Relaxed structures from a DFT study of a Ga dangling bond (backed by two As and one O) near the interface of Al2O3 on cation-terminated In0.5Ga0.5As(001)

They can include metastable forms and reference structures, such as a clean host or a free molecule. Learned potentials proposed many of the starting structures, and made any amorphous part.

A reaction's end (Al58As48FGa28H2In28O98, net moment 1 μB), relaxed in HSE06:
263
Lattice="11.849 0 0 0 11.7451 0 0.4268 0.5867 31.418" pbc="T T T"
In 6.512 5.649 0.029
In 0.505 0.104 0.09
Ga 9.084 3.135 0.076
O 7.881 10.594 0.129
Ga 2.675 3.306 0.242
In 11.415 6.619 0.277
In 6.148 0.056 0.466
Ga 8.972 9.275 0.849
Ga 2.933 9.166 0.853
As 4.406 4.731 1.523
As 7.66 1.809 1.659
As 10.269 4.704 1.652
As 1.702 1.673 1.84
As 1.554 7.47 1.823
As 7.541 7.465 1.759
As 10.567 10.769 1.884
As 4.45 10.621 2.017
In 0.064 3.224 3.123
In 5.949 3.267 3.085
Ga 9.044 0.367 3.223
Ga 3.119 6.082 3.184
Ga 8.908 6.071 3.245
In 6.022 8.962 3.301
In 0.104 9.114 3.322
Ga 3.034 0.346 3.403
As 1.707 4.635 4.633
As 7.661 10.541 4.628
As 4.494 1.798 4.723
As 10.34 1.835 4.713
As 7.543 4.629 4.696
As 4.359 7.584 4.733
As 10.326 7.569 4.677
As 1.706 10.546 4.795
In 6.066 0.245 6.137
In 0.123 6.126 6.12
Ga 8.987 9.073 6.135
In 11.917 0.311 6.166
Ga 3.065 3.218 6.159
Ga 8.95 3.225 6.183
In 6.002 6.135 6.173
Ga 3.054 9.077 6.229
As 7.618 1.728 7.643
As 1.696 1.754 7.629
As 4.416 4.67 7.644
As 10.358 4.68 7.613
As 1.676 7.596 7.644
As 7.607 7.626 7.617
As 10.341 10.544 7.613
As 4.455 10.553 7.635
Ga 3.067 0.276 9.083
Ga 8.991 0.261 9.097
In 6.021 3.204 9.105
In 11.94 3.21 9.104
Ga 3.057 6.137 9.096
Ga 8.995 6.154 9.065
In 6.021 9.078 9.118
In 11.922 9.077 9.093
As 7.631 4.697 10.545
As 1.676 10.556 10.537
As 4.429 1.736 10.566
As 10.364 1.719 10.574
As 1.675 4.703 10.563
As 4.437 7.574 10.57
As 10.359 7.581 10.566
As 7.626 10.544 10.568
In 6.066 0.304 12.033
Ga 3.051 3.23 11.99
Ga 9.004 3.232 12.004
Ga 3.021 9.046 11.965
Ga 8.976 9.039 12.007
In 11.957 0.256 12.067
In 6.059 6.141 12.072
In 11.957 6.148 12.085
As 4.417 10.506 13.359
As 1.675 1.819 13.476
As 7.645 1.817 13.492
As 10.376 4.647 13.539
As 4.434 4.653 13.487
As 1.683 7.651 13.548
As 10.341 10.473 13.472
As 7.66 7.6 13.557
Ga 3.098 0.278 14.748
Ga 9.014 0.277 14.865
Ga 3.079 6.13 14.932
In 5.995 9.127 14.897
In 6.006 3.216 15.017
Ga 9.034 6.092 15.042
In 11.947 3.218 15.086
In 11.828 9.005 15.057
As 1.638 10.698 16.208
As 4.529 1.483 16.331
As 7.476 10.757 16.291
As 4.527 7.549 16.398
As 10.421 1.556 16.472
As 7.696 4.572 16.524
As 1.771 4.717 16.476
As 10.408 7.448 16.665
Ga 2.918 9.044 17.416
Ga 8.775 9.108 17.492
Ga 3.073 2.914 17.606
In 6.472 6.432 17.81
In 0.457 0.478 18.005
Ga 8.875 2.758 18.025
O 1.531 8.011 18.153
In 6.085 0.352 18.267
In 0.508 6.195 18.3
O 7.388 8.171 18.382
O 1.636 2.126 18.575
O 7.815 1.446 18.947
O 4.312 3.349 18.954
O 2.834 10.021 19.093
O 8.769 10.159 19.112
O 3.288 6.03 19.526
O 4.36 0.7 19.611
Al 1.369 8.986 19.592
Al 7.243 9.3 19.747
O 5.744 10.248 19.67
O 0.711 4.623 19.758
Al 4.521 4.875 19.763
O 5.987 5.882 19.782
O 11.525 9.347 19.842
F 8.882 5.122 19.872
O 11.674 11.764 19.923
Al 1.185 2.966 20.055
Al 10.207 10.641 20.119
Al 4.062 10.785 20.149
H 8.783 4.334 20.444
O 11.846 6.983 20.47
Al 4.374 2.25 20.556
Al 8.044 1.524 20.753
O 11.537 2.481 20.834
O 6.294 2.303 20.918
Al 3.089 6.829 21.015
O 2.295 8.351 20.959
O 9.608 0.483 21.111
O 2.612 2.933 21.096
Al 0.477 5.526 21.237
O 7.211 8.225 21.192
Al 6.199 6.746 21.343
Al 11.039 8.348 21.336
O 8.743 3.128 21.363
O 4.702 4.075 21.372
O 9.616 9.534 21.399
Al 11.475 0.814 21.604
O 3.238 10.636 21.813
O 7.378 11.991 21.919
Al 10.41 3.275 21.963
Al 6.435 3.773 21.975
O 2.128 5.668 22.01
O 4.554 6.944 21.985
O 4.342 1.231 22.173
O 11.021 4.913 22.26
O 1.284 0.913 22.397
O 6.894 5.461 22.364
Al 3.051 4.092 22.452
O 9.932 7.399 22.474
Al 8.527 8.558 22.484
O 0.368 9.06 22.524
Al 2.185 9.27 22.477
Al 6.017 1.112 22.62
Al 9.022 11.512 22.794
Al 2.915 12.125 22.819
O 10.902 11.443 23.014
O 11.067 2.332 23.288
O 6.55 2.721 23.366
Al 10.311 6.039 23.494
O 1.634 3.741 23.628
O 2.903 8.105 23.633
O 8.574 9.979 23.648
O 4.195 4.755 23.687
Al 1.068 2.05 23.8
Al 3.83 6.569 23.796
O 7.631 7.702 23.826
Al 11.835 10.228 23.815
O 8.887 1.189 23.939
Al 7.301 6.004 24.043
O 1.816 10.33 24.072
O 8.97 5.191 24.237
O 6.218 0.479 24.378
O 2.834 1.289 24.363
O 11.776 6.367 24.456
Al 7.383 1.791 24.59
Al 1.203 5.113 24.734
O 5.295 6.821 24.738
Al 10.344 1.701 24.924
Al 2.421 8.977 25.095
Al 8.203 8.959 25.084
O 6.815 4.806 25.245
O 2.661 5.934 25.242
O 11.049 9.568 25.239
O 12.122 1.459 25.252
Al 5.05 4.694 25.257
O 6.378 9.564 25.392
O 9.496 7.581 25.553
Al 8.557 4.163 25.72
Al 11.422 7.779 25.71
O 10.263 3.38 25.804
Al 3.724 1.487 25.891
Al 5.418 8.177 25.892
Al 6.118 11.248 25.863
O 7.866 2.537 26.046
O 4.635 3.062 25.972
O 1.267 8.319 26.216
O 3.748 8.765 26.212
O 9.771 0.519 26.287
O 1.055 4.32 26.319
O 4.617 11.838 26.541
O 8.617 9.72 26.678
Al 10.311 10.523 26.695
Al 0.772 1.058 26.852
O 4.54 5.386 26.915
Al 2.636 5.116 27.024
O 2.424 1.499 27.129
Al 11.447 3.676 27.106
O 11.152 6.583 27.061
Al 9.389 6.674 27.057
O 6.583 7.493 27.085
O 12.118 11.189 27.07
O 6.983 12.072 27.218
O 8.72 5.075 27.256
Al 8.485 1.318 27.385
Al 2.625 8.107 27.597
Al 4.866 3.688 27.742
O 11.579 2.076 27.883
O 1.938 6.466 27.982
Al 7.649 8.866 28.022
Al 5.607 6.36 28.134
O 3.117 3.825 28.214
O 10.844 9.466 28.206
O 4.183 7.582 28.411
O 6.078 9.727 28.436
Al 5.446 12.136 28.359
O 4.932 2.116 28.471
O 8.73 2.706 28.526
O 6.258 4.65 28.485
Al 12.128 6.219 28.451
O 8.874 7.491 28.464
Al 0.395 10.409 28.612
Al 7.996 4.257 28.725
O 11.773 4.507 28.695
O 1.991 9.539 28.684
Al 3.105 1.968 28.763
O 9.271 12.101 28.848
O 3.743 11.917 29.143
Al 10.651 1.369 29.255
Al 5.217 8.585 29.424
Al 10.005 8.494 29.452
O 8.464 9.541 29.493
O 11.46 7.204 29.681
O 11.805 11.752 29.735
O 6.193 7.133 29.756
Al 3.054 10.49 29.758
Al 8.096 11.191 29.785
O 6.537 12.049 29.84
O 1.733 2.128 29.917
Al 0.654 3.536 30.026
O 8.314 4.772 30.444
O 10.901 2.676 30.558
O 4.203 9.395 30.58
H 4.142 3.239 30.687
O 1.505 4.639 31.076
O 10.443 8.802 31.179
O 2.174 10.787 31.246

A reaction's end (Al58As48FGa28H2In28O98, net moment 1 μB), relaxed in HSE06:
263
Lattice="11.849 0 0 0 11.7451 0 0.4268 0.5867 31.418" pbc="T T T"
In 6.508 5.634 0.03
In 0.481 0.104 0.075
Ga 9.084 3.14 0.092
O 7.873 10.593 0.137
Ga 2.663 3.308 0.237
In 11.426 6.603 0.281
In 6.142 0.054 0.474
Ga 2.911 9.161 0.844
Ga 8.969 9.269 0.845
As 4.398 4.724 1.512
As 7.653 1.808 1.657
As 10.265 4.703 1.655
As 7.533 7.458 1.744
As 1.69 1.665 1.822
As 1.549 7.462 1.822
As 10.559 10.767 1.875
As 4.434 10.612 2.003
In 0.056 3.21 3.114
In 5.937 3.261 3.074
Ga 9.033 0.359 3.212
Ga 3.115 6.071 3.172
Ga 8.895 6.068 3.234
In 6.008 8.951 3.282
In 0.092 9.109 3.307
Ga 3.02 0.338 3.385
As 1.703 4.622 4.612
As 7.649 10.528 4.605
As 4.482 1.786 4.702
As 10.328 1.823 4.698
As 7.532 4.622 4.677
As 4.351 7.57 4.716
As 10.315 7.562 4.657
As 1.696 10.537 4.776
In 6.055 0.232 6.11
In 11.903 0.295 6.146
Ga 3.054 3.202 6.137
In 0.115 6.114 6.086
Ga 8.974 9.062 6.11
Ga 8.937 3.216 6.158
In 5.991 6.12 6.156
Ga 3.042 9.062 6.203
As 1.685 1.737 7.602
As 7.604 1.718 7.611
As 4.406 4.649 7.62
As 10.356 4.668 7.576
As 1.659 7.582 7.614
As 7.598 7.614 7.589
As 4.444 10.535 7.601
As 10.328 10.527 7.589
Ga 3.056 0.252 9.047
Ga 8.996 6.141 9.021
Ga 8.973 0.247 9.061
In 6.002 3.175 9.082
In 11.93 3.198 9.068
Ga 3.035 6.114 9.056
In 6.013 9.069 9.082
In 11.902 9.051 9.068
As 4.411 1.699 10.539
As 10.354 1.705 10.533
As 1.666 4.677 10.535
As 7.641 4.672 10.49
As 4.42 7.556 10.513
As 10.336 7.562 10.547
As 1.662 10.532 10.502
As 7.607 10.54 10.535
Ga 3.014 9.021 11.918
In 11.948 0.246 12.019
In 6.049 0.281 12.013
Ga 3.029 3.188 11.958
Ga 8.989 3.202 11.965
In 6.066 6.128 11.974
In 11.94 6.119 12.042
Ga 8.944 9.029 11.974
As 4.392 10.475 13.333
As 4.491 4.603 13.389
As 10.312 10.486 13.433
As 1.66 1.779 13.476
As 7.637 1.794 13.468
As 10.356 4.618 13.511
As 1.693 7.603 13.497
As 7.591 7.599 13.514
Ga 3.189 6.109 14.811
Ga 3.06 11.948 14.76
Ga 8.887 6.002 14.936
In 5.935 9.107 14.903
In 11.911 9.084 14.939
Ga 8.999 12.015 14.868
In 5.972 3.157 14.991
In 11.821 3.085 15.06
As 1.995 4.424 16.194
As 4.59 1.349 16.316
As 1.621 10.66 16.283
As 7.397 10.796 16.27
As 4.448 7.539 16.419
As 10.187 7.646 16.362
As 7.614 4.539 16.526
As 10.385 1.48 16.559
H 10.852 6.868 17.467
Ga 8.68 9.218 17.5
Ga 3.181 2.717 17.64
Ga 2.868 9.035 17.554
In 6.448 6.491 17.789
Ga 8.79 2.757 17.901
In 0.482 0.425 18.131
O 1.478 7.829 18.221
In 6.127 0.366 18.338
In 1.706 5.775 18.259
O 7.403 8.196 18.447
O 1.662 2.129 18.62
O 7.855 1.505 18.976
O 4.341 3.369 18.964
F 9.681 3.831 19.029
O 3.06 10.007 19.049
O 8.746 10.218 19.146
O 4.378 0.753 19.631
O 3.392 6.035 19.563
O 5.836 10.352 19.745
O 0.856 4.671 19.82
Al 4.655 4.84 19.825
O 6.075 5.891 19.801
Al 0.937 8.407 19.764
Al 7.265 9.336 19.813
O 11.289 9.271 19.851
O 11.692 11.713 20.049
Al 1.216 2.963 20.111
Al 10.163 10.696 20.171
Al 4.102 10.817 20.154
Al 4.425 2.268 20.628
O 11.906 7.111 20.7
Al 8.045 1.513 20.791
O 11.534 2.522 20.835
O 6.314 2.256 20.944
O 2.299 8.352 20.917
O 9.609 0.553 21.141
O 2.655 2.941 21.133
Al 3.157 6.872 21.086
O 7.216 8.244 21.242
Al 0.502 5.56 21.286
O 4.784 4.066 21.407
Al 6.253 6.733 21.381
Al 10.908 8.445 21.482
O 9.521 9.68 21.529
O 8.595 3.124 21.559
Al 11.458 0.872 21.674
O 3.247 10.657 21.815
Al 10.336 3.316 21.915
Al 6.798 3.708 21.964
O 2.183 5.689 22.016
O 4.616 6.957 22.007
O 7.383 11.964 21.956
O 4.353 1.228 22.213
O 10.968 4.961 22.212
O 1.286 0.946 22.419
O 6.975 5.468 22.387
Al 2.177 9.31 22.43
Al 3.112 4.103 22.468
O 9.845 7.452 22.524
O 0.348 9.156 22.52
Al 8.438 8.621 22.58
Al 6.028 1.116 22.653
Al 9.012 11.498 22.828
Al 2.915 12.133 22.84
O 10.886 11.493 23.082
O 11.046 2.361 23.248
O 6.556 2.722 23.405
Al 10.286 6.06 23.497
O 1.63 3.785 23.617
O 2.886 8.115 23.592
O 4.186 4.778 23.73
Al 1.075 2.093 23.805
O 8.535 10.01 23.753
Al 3.817 6.58 23.856
O 7.59 7.726 23.897
Al 11.856 10.294 23.858
O 8.872 1.189 23.966
Al 7.286 6.022 24.084
O 1.837 10.362 24.07
O 8.968 5.22 24.268
O 6.207 0.482 24.41
O 2.829 1.318 24.378
O 11.765 6.39 24.432
Al 7.376 1.788 24.631
Al 1.196 5.141 24.74
O 5.296 6.839 24.762
Al 10.341 1.704 24.903
Al 2.422 8.986 25.069
O 12.118 1.484 25.242
Al 8.181 8.969 25.162
O 11.05 9.587 25.248
Al 5.071 4.653 25.264
O 6.823 4.808 25.272
O 2.639 5.981 25.257
O 6.369 9.574 25.448
O 9.494 7.601 25.581
Al 8.566 4.165 25.731
Al 11.416 7.802 25.715
O 10.266 3.387 25.788
Al 3.716 1.483 25.907
Al 5.416 8.183 25.928
Al 6.104 11.255 25.89
O 4.65 3.041 25.988
O 7.866 2.546 26.084
O 1.267 8.333 26.194
O 3.74 8.78 26.192
O 9.775 0.527 26.292
O 1.056 4.335 26.316
O 4.602 11.837 26.57
O 8.619 9.729 26.736
Al 10.308 10.536 26.715
Al 0.759 1.076 26.851
O 4.546 5.374 26.908
Al 2.639 5.129 27.031
O 2.414 1.508 27.139
Al 11.442 3.689 27.1
O 11.165 6.589 27.055
Al 9.401 6.674 27.075
O 6.61 7.484 27.092
O 12.116 11.203 27.066
O 6.971 12.086 27.233
O 8.747 5.067 27.272
Al 8.489 1.306 27.39
Al 2.62 8.124 27.578
Al 4.867 3.687 27.751
O 11.57 2.094 27.878
O 1.943 6.484 27.981
Al 5.624 6.347 28.126
Al 7.662 8.851 28.065
O 3.117 3.835 28.215
O 10.854 9.471 28.217
O 4.197 7.59 28.367
Al 5.437 12.152 28.378
O 4.924 2.125 28.496
O 8.8 2.692 28.546
O 6.28 4.633 28.471
Al 12.135 6.226 28.452
O 8.89 7.481 28.489
O 6.097 9.71 28.468
Al 0.392 10.436 28.616
Al 8.021 4.24 28.731
O 11.773 4.517 28.69
O 1.989 9.553 28.666
Al 3.095 1.977 28.775
O 9.256 12.08 28.843
Al 10.598 1.414 29.241
O 3.737 11.925 29.158
Al 5.207 8.569 29.427
Al 10.024 8.493 29.469
O 8.477 9.526 29.532
O 11.47 7.206 29.684
O 11.78 11.784 29.721
O 6.175 7.109 29.755
Al 3.048 10.489 29.754
Al 8.086 11.178 29.794
O 6.533 12.05 29.848
O 1.725 2.143 29.92
Al 0.644 3.546 30.027
O 8.313 4.761 30.446
O 10.894 2.693 30.564
O 4.181 9.377 30.571
H 4.128 3.244 30.678
O 1.497 4.655 31.071
O 10.462 8.798 31.194
O 2.15 10.779 31.233
